First-principles data

According to r2SCAN, the (001) CaP4O11 surface in #14 (outermost layer a half layer of O, subsurface a half layer of O and 2 O) has an outer atoms move out from slab middle (O) of 0.17 Å.
According to r2SCAN, a (021) slab of scandium cobalt silicide ScCoSi2 in #63 (outermost layer Sc, subsurface Si) has an outer atoms move out from slab middle (Sc) of -0.06 Å.
According to r2SCAN, the (10-1) LaAsO3 surface in #11 (outermost layer As, subsurface 2 O) has an outer atoms move out from slab middle (As) of 0.20 Å.
At the r2SCAN level, a (121) slab of zirconium copper oxide Zr6CuO in #2 (outermost layer 2 Zr, subsurface Zr2CuO) shows an outer atoms move out from slab middle (Zr) of -0.11 Å.
At the r2SCAN level, the (0001) trigonal LaF3 surface (outermost layer 3 F, subsurface F) shows an outer atoms move out from slab middle (F) of -0.07 Å.
According to r2SCAN, a (100) slab of nickel phosphide Ni3P in #63 (outermost layer Ni3P, subsurface Ni3P) has an outer atoms move out from slab middle (P) of 0.04 Å.
According to r2SCAN, the (100) surface of GdLuO3 in Pnma (ending in 2 O over GdO) has an outer atoms move out from slab middle (O) of -0.36 Å.
At the r2SCAN+rVV10 level, the (10-10) surface of hexagonal Ge2Sb2Te5 in P-3m1 (ending in Te (out of SbTe2) over SbTe (out of SbTe2) and Ge2Te) shows an outer atoms move out from slab middle (Te) of 0.06 Å.
At the r2SCAN level, a (110) slab of manganese indium chromium sulfide MnInCr4S8 in #216 (outermost layer a half layer of S, subsurface Cr, a half layer of S and MnInCr2S4) shows an outer atoms move out from slab middle (S) of -0.11 Å.
According to r2SCAN, the (105) surface of Fe5Al4Si in P4/mmm (ending in Fe5Al4Si over Fe5Al4Si) has an outer atoms move out from slab middle (Si) of 0.04 Å.
According to r2SCAN+rVV10, a (111) slab of palladium telluride PdTe2 in #64 (outermost layer Te, subsurface Te and 2 Pd) has an outer atoms move out from slab middle (Te) of -0.07 Å.
According to r2SCAN+rVV10, the (110) surface of CuC5N2H5I in P-1 (ending in I over H) has an outer atoms move out from slab middle (I) of 0.15 Å.
At the r2SCAN level, the (101) surface of tetragonal YOF in P4/nmm (ending in F over O) shows an outer atoms move out from slab middle (F) of -0.43 Å.
According to r2SCAN, the (001) surface of InNbO4 in P2/c (ending in O over O and InNb) has an outer atoms move out from slab middle (O) of -0.12 Å.
At the r2SCAN level, a (001) slab of gadolinium cobalt germanide Gd2CoGe2 in #12 (outermost layer Gd, subsurface Ge) shows an outer atoms move out from slab middle (Gd) of -0.04 Å.
At the r2SCAN level, the (101) surface of CaWO4 in I41/amd (ending in Ca over 2 O) shows an outer atoms move out from slab middle (Ca) of -0.36 Å.
According to r2SCAN+rVV10, the (010) Y5PTe5 surface in #12 (outermost layer Y5PTe5, subsurface Y5PTe5) has an outer atoms move out from slab middle (P) of -0.20 Å and an outer atoms move out from slab middle (Y) of -0.21 Å.
According to r2SCAN, a (103) slab of praseodymium rhodium germanide PrRh2Ge2 in #139 (outermost layer Rh, subsurface Ge) has an outer atoms move out from slab middle (Rh) of -0.37 Å.
At the r2SCAN level, the (01-12) surface of Er2Rh3Si in R-3m (ending in half a plane of RhSi over Er) shows an outer atoms move out from slab middle (Rh) of -0.14 Å and an outer atoms move out from slab middle (Si) of -0.22 Å.
At the r2SCAN level, a (001) slab of lanthanum zinc titanium oxide La2ZnTiO6 in #14 (outermost layer a half layer of La2O2, subsurface 2 O, ZnTi, 2 O, La2O2 and 2 O) shows an outer atoms move out from slab middle (O) of 0.00 Å and an outer atoms move out from slab middle (La) of -0.43 Å.
At the r2SCAN+rVV10 level, a (001) slab of bismuth iron oxide BiFeO in #13 (outermost layer O, subsurface Fe) shows an outer atoms move out from slab middle (O) of -0.35 Å.
At the r2SCAN level, the (001) CuAl2AsSe2 surface in #119 (outermost layer a half layer of Cu, subsurface Se) shows an outer atoms move out from slab middle (Cu) of -1.22 Å.
According to r2SCAN, a (100) slab of yttrium bismuth oxide Y3BiO3 in #12 (outermost layer O, subsurface YBi) has an outer atoms move out from slab middle (O) of -0.13 Å.
At the r2SCAN+rVV10 level, a (10-2) slab of yttrium scandium telluride YScTe3 in #11 (outermost layer Te, subsurface Te and Sc) shows an outer atoms move out from slab middle (Te) of 0.02 Å.